First-principles data

HSE06 on r²SCAN geometries run on amorphous In2O3, O atom (bonded to 4 In at 2.06 to 2.37 Å), defect-free, quenched sample 6 (remark: such values missed their lab check; a learned potential made the glass) finished: ¹⁷O quadrupole coupling C_Q (eQV_zz/h) = 2.30 MHz
optB88-vdW run on SnO (space group P4/nmm), litharge structure finished: length of lattice vector a = 3.857 Å, lattice constant c = 4.931 Å [expt.: a = 3.802, c = 4.836 Å (tetragonal)]
RPBE//rev-vdW-DF2 run on Ir(hfac) adsorbed on Ir(100), hfac: hexafluoroacetylacetonate (remark: the same calculation in rev-vdW-DF2 missed its lab check) finished: E_f [Ir(s)/H₂O(g)/CH₄(g)/HF(g)/H₂(g) references] = 12.26 eV
LAK on r²SCAN geometries run on non-crystalline In-Ga oxide of metal composition In:Ga = 1:5, Ga atom (bonded to 5 O; to 4 O without the defect; 3.34 Å from the defect) at an O vacancy (charge +2; the missing O was bonded to 3 Ga; nearest metals Ga at 1.8 Å, Ga at 2.0 Å, Ga at 2.3 Å, Ga at 2.5 Å and Ga at 3.2 Å) (remark: such values missed their lab check; a learned potential made the glass; includes a lasting rearrangement of the glass) finished: ⁷¹Ga C_Q = 25.6 MHz
r²SCAN run on a-In–Ga–Zn–O with cation ratio In:Ga:Zn = 1:1:2, 12 non-hydroxyl O atoms (those within 4 Å of the defect) at interstitial H (charge +1; as a hydroxyl; nearest metals Zn at 2.4 Å, Zn at 2.6 Å, Zn at 2.8 Å, Ga at 2.9 Å and In at 3.0 Å) (remark: not checked against measurements; a learned potential made the glass; includes a lasting rearrangement of the glass; without the cell's charged background, about 0.2 eV higher per unit of positive charge) finished: initial-state ⟨EB(defect) − EB(no defect)⟩ for the O 1s level of the same atoms = 0.03 eV
r²SCAN run on O-vacancy defect near the GeO₂/Ge(001) interface, structure 2, 1.5 Å into the Ge from interface 1, total charge 0, reaction: Ge-Ge + H2O → Ge-OH + H-Ge (remark: one path at one site in one model; not checked against measurements) finished: forward activation energy = 2.12 eV
HSE run on HfO₂ (space group Pca2₁, orthorhombic), pair made of magnesium incorporated on the hafnium sublattice and magnesium incorporated on the hafnium sublattice, charge -1, spin 1/2, about C1 symmetry, nucleus: Hf with 7 O at 2.04 to 2.50 Å, 3.25 Å from the atom with the most spin (remark: this charge is never the stable one; the electron may be partly the host's own; the isotropic part lacks core polarization) finished: isotropic component of the ¹⁷⁷Hf hyperfine tensor = 0.41 MHz, dipolar ¹⁷⁷Hf hyperfine coupling constant T (A∥ = a_iso + 2T) = 2.17 MHz
DD-PBE0 on HSE06 geometries run on zinc-blende GaAs, iron in an interstitial position, charge +2, spin 2, about C3v symmetry, nucleus: Ga with 4 As at 2.44 to 2.51 Å, 5.12 Å from the atom with the most spin finished: local spin population from Voronoi analysis = -0.005 electrons
HSE run on diamond cubic Si, pair made of a platinum substitutional and an aluminum substitutional, total magnetic moment 1 μB for q = 0 and 0 μB for q = -1 (remark: the spin is unsure; such values missed their lab check) finished: E(q = 0, Req of q = -1) − E(q = 0, Req of q = 0) = 0.15 eV, Huang–Rhys factor in charge state 0, starting from the geometry of charge state -1 = 11, effective phonon frequency ħΩ for charge state 0 in the 0/-1 configuration coordinate diagram = 14 meV, E(q = -1, Req of q = 0) − E(q = -1, Req of q = -1) = 0.17 eV, Huang–Rhys factor in charge state -1, starting from the geometry of charge state 0 = 11, effective phonon frequency ħΩ for charge state -1 in the 0/-1 configuration coordinate diagram = 15 meV
r²SCAN+rVV10 run on Ta₃N₅ glass, one Ar atom, at one cell's bottleneck, in a ring of 5 Ta and 5 N atoms, centred 1.78 Å from the nearest atom of the undisturbed glass, closest contact Ar to N 2.44 Å (remark: not checked against measurements; a learned potential made the glass; bonds of the glass change; a lower path may be missing; counted from a lower form of the glass) finished: migration barrier from the lowest-energy site to the highest saddle point on the most favorable path through the glass = 4.18 eV
DD-PBE0 on HSE06 geometries run on beta-Ga₂O₃, pair made of calcium incorporated on the gallium sublattice and aluminum incorporated on the gallium sublattice, charge 0, spin 1/2, on the Ga site with 6 O at a mean 2.00 Å and the Ga site with 6 O at a mean 2.00 Å, about C1 symmetry, nucleus: O with 3 Ga at 1.84 to 1.96 Å, 2.89 Å from the atom with the most spin finished: ¹⁷O Fermi contact term = -7.47 MHz, ¹⁷O dipolar hyperfine coupling T (A∥ = a_iso + 2T) = -6.44 MHz, e²qQ/h for ¹⁷O = 4.58 MHz, local spin population from Voronoi analysis = 0.034 electrons
r²SCAN+rVV10 run on F-covered amorphous SiO₂ (4.1 F atoms/nm²), etch step (*O)SiF3 + CF3(g) → *OCF3 + SiF3(g) (CF3• breaking the last Si-O back bond, from the O side; once the site has reacted with 2 HF), initial bond lengths at one Si site: Si–F 1.56, 1.57, 1.57 Å, Si–O 1.60 Å, cell area 1.45 nm² (remark: one patch of a glass that a learned potential made; one site of one small amorphous model; the surface is metastable, as it has a lower form) finished: bond distance of the new O–C bond in the final state = 1.34 Å
r²SCAN run on non-crystalline In-Zn oxide of metal composition In:Zn = 5:1, Zn atom (neighbours O at 1.94, 2.04, 2.11 and 2.43 Å; H at 1.75 Å; nearest metal In at 3.07 Å; 1.75 Å from the defect) at an O vacancy with one H 3.4 Å away (charge -1; as H on metal; the missing O was bonded to 3 In and 1 Zn; the metals nearest to the vacant site are In at 1.7 Å, In at 2.0 Å, In at 2.4 Å, In at 2.5 Å and Zn at 3.7 Å) (remark: such values missed their lab check; a learned potential made the glass; the structure isn't a minimum in HSE06; it may ionize in a larger cell; metals trap two of the electrons, and in HSE06 such forms are almost never as stable as charge +1) finished: C_Q(⁶⁷Zn) = -22.3 MHz, asymmetry ηQ of the quadrupole coupling tensor = 0.81
RPBE//rev-vdW-DF2 run on O₃(ads) on Ru(0001) at a preadsorbed dmpd coverage of 1.3 nm⁻², 1.59 nm² cell, dmpd: 2,4-dimethylpentadienyl (remark: the same calculation in rev-vdW-DF2 missed its lab check on clean surfaces; includes a transfer of charge that depends on the cell, and is probably overstated; an adsorbed state may be short-lived; only a state on top of the layer, and a chemisorbed one may have been missed; it may split as it lands) finished: adsorption energy E_ads (negative = bound) = -0.50 eV
HSE06 ΔSCF on r²SCAN+rVV10 geometries run on pristine Cu₂O (111) facet, Si atom (in C6H16NSi; bonded to 2 H and N, and to O and Cu of the surface) of reacted SiH3(NiPr2) (split into C6H16NSi (on Cu and O) and H (on Cu)), adsorbate coverage of 0.81 per nm² (remark: its lab check passed, but had no case like this; another termination may be more stable; the surface is metastable, as it has a lower form; includes a rearrangement of the slab; other products may be lower) finished: BE(Si 2p3/2) relative to E_vac of the surface prior to adsorption (single-line experimental calibration) = 106.88 eV
r²SCAN with HSE06 band edges run on ordered Mg₀.₅Zn₀.₅O (space group Pmc2₁, orthorhombic), aluminum incorporated on the zinc sublattice, chemically ordered alloy (remark: a further charge may be stable; this method missed its lab check) finished: maximum stable charge state = 1 e, lowest value of q among the stable charge states = 0.00 e
r²SCAN on r²SCAN+rVV10 geometries run on pristine wurtzite ZnO(10-10), O atom (in CH3O; bonded to C, and to 2 Zn of the surface) of the adsorbed product of the step MeOH → OMe* + H* (MeOH dissociates at a bond to H), adsorbate coverage of 0.75 per nm² (remark: the product may have lower forms) finished: Bader atomic charge q(O) in the electronic ground state = -1.20 e, Q_Bader of O (final state, incl. core-hole charge) = -0.72 e, Bader electrons gained by the adsorbate upon core-hole creation (overestimates the charge transfer) = 0.31
r²SCAN+rVV10 run on bare Al(111), band of the wag of CH2 bonded to C and Ru (2 modes per cell) at the reacting site after the step Ru(dmbd)(CO)3 → Ru(dmbd)(CO)2* + CO* (dmbd = 2,3-dimethylbutadiene), 1.1 nm² cell (remark: the product may have lower forms) finished: share of the assigned vibration in the band = 77 %
rev-vdW-DF2 run on bare W(110), band of the antisymmetric Mo-Cl stretch of Cl bonded to Mo and W (one mode per cell) at the reacting site after the step MoCl5 → MoCl4* + Cl*, 1.1 nm² cell (remark: such values missed their lab check in r2SCAN+rVV10; the product may have lower forms) finished: harm. freq. = 301 cm-1
PBEsol (partly with r²SCAN force constants) + T-matrix and Boltzmann transport run on alpha-Al₂O₃ (space group R-3c, rhombohedral), platinum incorporated on the aluminum sublattice, 1E20 defects/cm3 of charge -3, Pt relaxes away from the ideal site, phonon scattering by carriers not included (remark: the same calculation in r2SCAN missed its lab check on dopants that give free carriers; the defect's scattering is probably a little low) finished: average inverse phonon lifetime due to defects at 2 THz = 43 ns⁻¹, average inverse phonon lifetime due to defects at 3 THz = 400 ns⁻¹, average inverse phonon lifetime due to defects at 4 THz = 270 ns⁻¹, average inverse phonon lifetime due to defects at 6 THz = 330 ns⁻¹, average inverse phonon lifetime due to defects at 8 THz = 270 ns⁻¹, average inverse phonon lifetime due to defects at 12 THz = 290 ns⁻¹
optB88-vdW//rev-vdW-DF2 run on SiHCl₃* → SiHCl₂* + Cl* over RuSi(110) in the CsCl structure type, Ru/Si-terminated, carrying 3.1 PF₃/nm², A = 0.97 nm² (remark: the same calculation in rev-vdW-DF2 missed its lab check on clean surfaces' barriers; the path may rise further; only an estimate, as no saddle converged) finished: activation barrier relative to the adsorbed reactant = 0.58 eV, Ea,rev (from separately adsorbed products) = 1.13 eV, transition-state energy relative to the gas-phase reactant = -0.04 eV
HISS run on Cl interstitial in amorphous In-Ga-O (In:Ga = 1:1), EF at the CBM, referenced to ½Cl₂ (remark: a learned potential made the glass; not checked against measurements) finished: standard deviation of the site-dependent formation energy for the charge state q = -1 = 0.34 eV
PBEsol on rescaled r²SCAN geometries run on TaN (space group P-6m2, hexagonal), cleavage on the (10-10) plane, structure type: WC, bulk layer spacing at the cut: 1.70 Å, terminations of the two faces: N/Ta (remark: not checked against measurements; the clean faces are a reconstruction, which may need heat to form) finished: work of cleavage into two relaxed (1×1) surfaces = 4.22 J/m2
r²SCAN run on diffusion of Mo along the Cu(111)–β-Si₃N₄(0001) coincidence boundary, near-coincidence 9:1 cell, rotated through 0°, Si₃N₄ layer under -0.3% and -0.3% in-plane strain (remark: this method missed its lab check; an idealized interface) finished: energy of the segregated solute minus that at its most stable site in bulk Cu = -0.63 eV
ωB97X-D3(BJ) run on the gas-phase protolysis RhF6 + (CH3)3CNH2 → Rh((CH3)3CNH)F5 + HF finished: length of the reacting Rh–F bond in the first reactant = 1.81 Å, Mayer bond order (MBO) of the reactive Rh–F bond in the first reactant = 0.90, first reactant's Hirshfeld charge on rhodium = 1.05 e, bond distance d(H–N) (reactant 2, reacting bond) = 1.02 Å, MBO of the reacting H–N bond in reactant 2 = 0.99
r²SCAN run on ZrN (space group Fm-3m, cubic), B trapped at a vacancy of N, B coordinated by 6 Zr finished: q_Bader(B) = -2.08 e, QTAIM atomic basin volume of B = 14.3 Å³
r²SCAN run on single O vacancy in the near-interface region of an amorphous SiO₂/(-201)-oriented β-Ga₂O₃ structure, 1.0 Å into the β-Ga2O3 from interface 1, at a site bonded to 3 Ga + 1 Si (remark: one site in one model; shallow levels aren't counted) finished: most stable charge state q with Fermi level at the valence-band maximum of β-Ga₂O₃ = 2 e, favoured charge state q at EF = E_CBM of β-Ga₂O₃ = 0.00 e
HISS run on wurtzite GaN (space group P63mc), interstitial Ta, net spin 0 μB at charge +5 and 1 μB at charge +4 (remark: the same atoms are lower as another defect; an unsure charge correction; from an extrapolated curve; such barriers missed their lab check, and real ones can be far lower) finished: classical barrier for electron capture at charge state +5 (configuration-coordinate diagram) = 1.55 eV
harmonic transition-state theory on RPBE//rev-vdW-DF2 run on reaction H2* → 2 H* on Si-terminated Mo3Si(110) precovered with 17.7 H per nm², A = 1.35 nm² (remark: the layer rearranges into a higher form than its reference, and a lower one may exist; an adsorbed state may be short-lived; the search may have missed a lower arrangement of the layer) finished: log10 of the reverse rate constant in s⁻¹ at 300 °C, per site at unit coverages = 11.0
LC-ωPBE-D3(BJ)/SMD//B3LYP-D4 with no outer waters run on the aqueous conversion of [Cd(C2H8N2)(OH)(H2O)2]⁺ (distorted trigonal bipyramidal, singlet, ligand bound by 2 amine N) to [Cd(C2H8N2)(OH)(H2O)]⁺ (tetrahedral, singlet, ligand bound by 2 amine N), balanced by liquid water; ligand, in any protonation state: ethylenediamine (remark: not checked against measurements) finished: ΔG⦵ at 25 °C = -6.9 kJ mol⁻¹
r²SCAN run on near-interface Si vacancy in SiO₂/Si(111), 4.9 Å from interface 1 into the Si, bonded to 4 Si atoms (remark: one site in one model; a nearby site is lower; a lower state of another sort isn't counted; the same calculation in HSE06 missed its lab check) finished: U_eff = E(q+1) + E(q−1) − 2E(q) at q = 0 = 0.74 eV
ωB97M-V/SMD//B3LYP-D4 with 12 explicit outer waters run on aqueous [Pt(C2H4NO2)(OH)(H2O)], square planar, singlet, ligand bound by 1 amine N and 1 carboxyl O; ligand, in any protonation state: glycinate finished: net intrinsic atomic orbital charge of the outer-sphere water molecules = -0.12 e